DFT results

We ran HSE06 hybrid DFT on As on Al's site in zinc-blende AlAs (F-43m) and found that its emission bandwidth at 300 K for hole capture by a center of charge 0 is 0.26 eV.